Computed values

Within PBEsol ΔSCF on r2SCAN+rVV10 geometries, a Hf atom (in C7H12HfNO; bonded to O, N and 5 C, and to 2 O of the surface) of the adsorbed product of the step O-Hf(C5H5)(NMe2)2* + H2O → O-Hf(C5H5)(NMe2)(OH)* + HNMe2 (earlier: HfCp(NMe2)3 binds at O-H and loses NMe2 as HNMe2) on hydroxylated monoclinic HfO2 (-111) facet with 2.3 terminal OH and 2.3 μ-OH groups per nm² (at a coverage of 0.76/nm²) (remark: its lab check passed, but had no case like this; the product may have lower forms; less sure for a transition metal in a compound) is found to have an E_B(Hf 4f7/2) − E_B(substrate Hf 4f7/2) of -0.06 eV.